DFT results

hydrogen adatom on oxygen-precovered ruthenium (10-15) (13.3 × 10¹⁴ O atoms/cm²), simulation cell of 1.35 nm² in the surface plane by r²SCAN+rVV10//rev-vdW-DF2 (remark: the same calculation in rev-vdW-DF2 missed its lab check on clean surfaces; the layer rearranges into a higher form than its reference, and a lower one may exist; the search may have missed a lower arrangement of the layer) => reaction energy of formation from gaseous H2 0.17 eV, coverage-induced change in adsorption energy from the clean surface (positive if weaker) 0.92 eV